| Crystal | Case | Method | Remark | E_seg at the most stable site (reference: most stable site in bulk W, negative = bound) [eV] |
|---|---|---|---|---|
| Mg at the symmetric Σ9 (114)[1-10] tilt GB in W (bcc) | with 1.17 solute atoms per square nanometre | DFT (PBEsol) | the same calculation in r2SCAN missed its lab check | -1.28 |